Computed values

r2SCAN meta-GGA run on H_i defect in amorphous In-Mg oxide, cation ratio In:Mg = 5:1, mean of the values at the individual sites (remark: a learned potential made the glass; not checked against measurements; leaves out levels buried in the valence band, so may be too shallow; some of its traps are shallow in r2SCAN, and may ionise in a larger cell) finished: filled Kohn-Sham defect level relative to the conduction band minimum (charge -1, as a hydroxyl beside two trapped electrons) = -0.19 eV
DD-PBE0 run on O-site vacancy in amorphous quaternary In–Sn–Zn–O, In:Sn:Zn = 1:1:1, mean of the values at the individual sites (remark: a learned potential made the glass; leaves out levels buried in the valence band, so may be too shallow; some of its traps are shallow in r2SCAN, and may ionise in a larger cell) finished: filled Kohn-Sham defect level relative to the conduction band minimum (charge 0) = -1.53 eV
DD-PBE0 run on V_OH defect (one H inside an O vacancy) in a-In-Ga-Sn-O with In:Ga:Sn = 4:1:1, mean of the values at the individual sites (remark: a learned potential made the glass; not checked against measurements; leaves out levels buried in the valence band, so may be too shallow; some of its traps are shallow in r2SCAN, and may ionise in a larger cell) finished: filled Kohn-Sham defect level relative to the conduction band minimum (charge -1) = -1.36 eV